Computed values

hybrid DFT (HSE06) gives orthorhombic SrCaTi2O6 (space group Cmmm, No. 65) a theoretical minimum direct energy gap of 3.674 eV.

DFT-PBEsol predicts that rhombohedral ordered Ga1.5Al0.5Se3 (space group R3, No. 146) has a formation energy of -0.51 eV/atom.

MACE-MPA-0 (machine-learned potential) predicts that Hf2ZrTi2N5 (space group R-3m) has a G_Hill of 133.8 GPa, a Hill-averaged Young's modulus of 342.6 GPa, a single-crystal elastic constant C11 of 436.1 GPa, a single-crystal elastic constant C12 of 163.3 GPa, a single-crystal elastic constant C13 of 181.8 GPa and a single-crystal elastic constant C33 of 411.1 GPa.

HSE06@PBE gives hexagonal ZnSnS2 (space group P-6m2, No. 187) (at 1 GPa) a theoretical minimum direct energy gap of 0.941 eV.

SCAN predicts that monoclinic PtNiGe2 (space group P2_1/m, No. 11) has a volume per atom of 14.5 Å³ per atom.

Measurements on TiTe2 (P-3m1) find a formation enthalpy of -50.9 kcal/mol. r2SCAN+rVV10 predicts that 1T-titanium(IV) telluride has a formation energy of -0.84 eV/atom.

DFT-PBEsol predicts that tetragonal ZrNbO4 (space group P4/mmm, No. 123) has a volume per atom of 10.5 Å³ per atom.

SevenNet-l3i5 (machine-learned potential) predicts that trigonal AlInGa2O6 (space group P-3m1, No. 164) (remark: without LO-TO splitting) has a maximum zone-center phonon frequency (no LO-TO splitting) of 638 cm⁻¹.